Simulation summary

formula, symmetry, method, remark, result
La2Ni2Se5, P4_2/m, r²SCAN+rVV10, -, enthalpy of formation -1.33 eV/atom
Mg3Mn2N4, Pnma, DFT-r2SCAN, -, mean atomic volume 10.4 Å³ per atom
Cu3InO6, P2/m, DFT-r2SCAN, -, magnetic moment 0.00 μB per atom
CsCuF4, I4/mcm, PBE0, -, computed energy gap 5.06 eV
LaTa2NbN6, P-1, DFT-r2SCAN, -, magnetic moment 0.00 μB per atom
Sc2Mn2CoGa, C2/m, DFT-r2SCAN, -, mean atomic volume 16.2 Å³ per atom
LaPtNbO6, P21/c, DFT-r2SCAN, -, mean atomic volume 12.9 Å³ per atom
SrCaMoO5, Pna2_1, DFT-r2SCAN, -, density 4.85 g cm⁻³; ΔE vs. competing phases 61 meV atom⁻¹; cohesive energy per atom 5.79 eV/atom
FrMoO3F, P4bm, r²SCAN+rVV10, -, enthalpy of formation -2.46 eV/atom
Nb2Cr2C3, R-3m, DFT-r2SCAN, -, G-modulus 107 GPa; Young modulus 271 GPa
RbFe5Ti5F36, P2/m, r²SCAN+U, the magnetic order is undecided, magnetic moment 0.11 μB per atom
Mg3NiSb, P2, r²SCAN+rVV10, -, density 3.87 g cm⁻³; ΔE vs. competing phases 96 meV atom⁻¹; cohesive energy per atom 2.84 eV/atom; DOS(EF) 0.33 per eV per atom